Computed values

PBE0-D3(BJ) gives gaseous MoEt4 a r(Mo-C) between the central atom and the ligand of 2.095 angstrom, a central Mo atomic charge from intrinsic atomic orbitals of 1.10 e and a net Bader charge on the Mo center of 1.54 e. ωB97X-D3(BJ) gives gaseous Mo(CO)(NO)⁻ (singlet, anion of: carbonyl(nitrosyl)molybdenum) a molybdenum–carbon distance of 1.898 angstrom, a molybdenum–nitrogen distance of 1.734 angstrom and a carbon–molybdenum–nitrogen angle of 87 °.